{"compound": "Sb2Te3", "system": "struck Sb lattice atom, tetradymite structure, bonded to 6 Te, 140-atom cell at 0 K, at r2SCAN+rVV10's lattice, kicked along [-0.07 1 -0.93 -0.04], 44° from pointing at a bonded neighbour, on a line that passes 2.0 Å from the Sb atom 3.8 Å ahead, one trajectory after a recoil of 9.95 eV", "method": "r2SCAN molecular dynamics", "kinetic energy of the struck atom (at 863.26 fs) [eV]": 0.02}
{"compound": "hexagonal SiC", "space_group": "P6_3mc", "system": "struck C lattice atom, 4H polytype, on one of the polytype's inequivalent sites, bonded to 4 Si, 192-atom cell at 0 K, kicked about 3° off [10-10], 59° from pointing at a bonded neighbour, on a line that passes 0.7 Å from the Si atom 3.5 Å ahead, one trajectory after a recoil of 32.6 eV", "method": "r2SCAN molecular dynamics", "kinetic energy of the struck atom (at 2.46 fs) [eV]": 29.93, "kinetic energy of the struck atom (at 3.45 fs) [eV]": 28.14, "kinetic energy of the struck atom (at 4.99 fs) [eV]": 25.53, "kinetic energy of the struck atom (at 7.16 fs) [eV]": 22.21, "kinetic energy of the struck atom (at 10.71 fs) [eV]": 17.35, "kinetic energy of the struck atom (at 16.41 fs) [eV]": 6.78}
{"compound": "cubic GaSb", "space_group": "F-43m", "system": "struck Ga lattice atom, bonded to 4 Sb, 144-atom cell at 0 K, kicked along [-1 -0.72 0.65], 11° from pointing at a bonded neighbour, on a line that passes 0.5 Å from the Sb atom 2.6 Å ahead, one trajectory after a recoil of 15.7 eV", "method": "r2SCAN molecular dynamics", "remark": "the pseudopotentials are a few % off in the closest collision", "kinetic energy of the struck atom (at 6.44 fs) [eV]": 14.64, "kinetic energy of the struck atom (at 8.21 fs) [eV]": 13.81, "kinetic energy of the struck atom (at 11.93 fs) [eV]": 10.95, "kinetic energy of the struck atom (at 19.01 fs) [eV]": 3.24, "kinetic energy of the struck atom (at 28.6 fs) [eV]": 1.92, "kinetic energy of the struck atom (at 40 fs) [eV]": 2.78}
{"compound": "InGaZnO4", "system": "struck O lattice atom, layered, Ga/Zn-ordered structure, axes b < a < c, bonded to 1 Ga and 3 In, 182-atom cell at 0 K, kicked along [1 -0.25 -0.31], 65° from pointing at a bonded neighbour, on a line that passes 0.7 Å from the O atom 4.5 Å ahead, one trajectory after a recoil of 13.1 eV", "method": "r2SCAN molecular dynamics", "remark": "may be off, as a trajectory didn't conserve energy well", "kinetic energy of the struck atom (at 2.68 fs) [eV]": 12.66, "kinetic energy of the struck atom (at 4.48 fs) [eV]": 12.08, "kinetic energy of the struck atom (at 6.29 fs) [eV]": 11.43, "kinetic energy of the struck atom (at 8.14 fs) [eV]": 10.71, "kinetic energy of the struck atom (at 13.02 fs) [eV]": 8.33, "kinetic energy of the struck atom (at 18.48 fs) [eV]": 5.49}
{"compound": "SiO2", "system": "recoiling O atom, α-quartz structure, bonded to 2 Si, 180-atom cell at 0 K, kicked about 3° off the line of one of its bonds, towards that neighbour, 3° from pointing at a bonded neighbour, 71° from the c axis, on a line that passes 0.1 Å from the Si atom 1.6 Å ahead, one trajectory after a recoil of 51.4 eV", "method": "r2SCAN molecular dynamics", "remark": "the pseudopotentials are a few % off in the closest collision", "kinetic energy of the struck atom (at 313.14 fs) [eV]": 0.04, "kinetic energy of the struck atom (at 470.82 fs) [eV]": 0.02, "kinetic energy of the struck atom (at 702.04 fs) [eV]": 0.01}
{"compound": "Si2N2O", "system": "recoiling N atom, sinoite structure, axes c < b < a, bonded to 3 Si, 200-atom cell at 0 K, kicked along [0.71 -0.33 1], 32° from pointing at a bonded neighbour, on a line that passes 0.9 Å from the Si atom 1.4 Å ahead, one trajectory after a recoil of 29.7 eV", "method": "r2SCAN molecular dynamics", "kinetic energy of the struck atom (at 26.31 fs) [eV]": 7.74, "kinetic energy of the struck atom (at 38.43 fs) [eV]": 4.80, "kinetic energy of the struck atom (at 57.6 fs) [eV]": 1.27, "kinetic energy of the struck atom (at 87.22 fs) [eV]": 1.43, "kinetic energy of the struck atom (at 132.2 fs) [eV]": 0.21, "kinetic energy of the struck atom (at 196.45 fs) [eV]": 0.22}